Simulation summary

Crystal, Symmetry, Case, Functional, WF [eV], expt.
Li2TaNbN4, C2/m, "(010) surface, 4.6 Å film", LDA, 4.5, -
δ-WC(11-20) slab, -, film thickness 7.3 Å, PBE, 4.7, "WC (P-6m2): work function 3.6 eV (Richardson value, A = 2.7 A/cm2K2, thermionic emission)"